First-principles data

- adsorbate-free InAs(110), reaction Sn (adatom) + In (top layer) → Sn (top layer) + In (adatom) (incorporation of an adatom), 1.57 nm² supercell: r²SCAN+rVV10 average Sn-surface bond length for an adsorbed Sn atom 3.10 Å, d_avg(Sn–host) for the bonds of top-layer Sn 2.82 Å